With r2SCAN, we obtain for ScRh3Si2 (Imma) a N(EF) of 0.19 per eV per atom. With r2SCAN, we obtain for orthorhombic MnNi6Zn2 (Fmmm, No. 69) a N(EF) of 0.80 per eV per atom. With r2SCAN, we obtain for orthorhombic LaCo6Zn6 (Immm, No. 71) a N(EF) of 0.36 per eV per atom. With r2SCAN, we obtain for orthorhombic Ba6Ir2In (Immm, No. 71) a N(EF) of 0.51 per eV per atom.